First-principles data

According to HSE, trigonal Gd2H2IBr3 (space group P3m1, #156) has a calculated band gap of 4.2 eV.
At the HSE level, Rb3LaSc2Se6 (space group C2/m) shows a calculated band gap of 2.5 eV.